DFT results

GGA-PBE predicts that ScTaO4(010) (C2/c) (5.4 Å thick film) has a VBM depth below vacuum of 6.40 eV.